Formula  System  Method  Remark  Ea,app (from the gas-phase reactant) [eV]
reaction Ru(acac)3* → Ru(acac)2* + acac* on Ru(0001) precovered with 0.6 acac per nm²  1.59 nm² cell, acac: acetylacetonate  r2SCAN+rVV10//rev-vdW-DF2  the same calculation in rev-vdW-DF2 missed its lab check on clean surfaces' barriers; the barrier may be too high, as the path starts above the reactants' lowest state; any barrier to entering the layer is left out; DFT didn't follow the whole path  -2.54
surface reaction Si₂H₆* → SiH₃SiH₂* + H* over Rh(111) in the presence of 1.9 adsorbed acac groups per nm²  1.57 nm² cell, acac: acetylacetonate  optB88-vdW//rev-vdW-DF2  the same calculation in rev-vdW-DF2 missed its lab check on clean surfaces' barriers; any barrier to entering the layer is left out; the saddle is mainly another motion than the bond's breaking  0.05
SiH₄* → SiH₃* + H* on Mo(110) precovered with 6.2 Br/nm²  1.12 nm² surface supercell  r2SCAN+rVV10//rev-vdW-DF2  the same calculation in rev-vdW-DF2 missed its lab check on clean surfaces' barriers  -1.45